ZnInGaO4 [R3m], P_O defect, 3a site, CN = 3 (Ga), d_avg = 1.91 Å / HSE06 (remark: this charge state isn't settled) / closest phosphorus–oxygen distance, charge state +7 1.54 Å / Δr(P) from the lattice site, q = +7 2.66 Å / Δr(P) from the lattice site, q = +5 2.49 Å